DFT results

CaSc2Se4 in Fd-3m was studied in r²SCAN, where its total magnetic moment per atom equals 0.0 Bohr magnetons per atom. Within r²SCAN, Y3Mg2Pd3 in P63/mcm is found to have a ρ_calc of 6.07 g/cc, a formation energy ΔE_cp relative to the most competing phases of 19 meV atom⁻¹, an E_coh of 4.24 eV per atom and a density of states at the Fermi energy of 0.70 per eV per atom.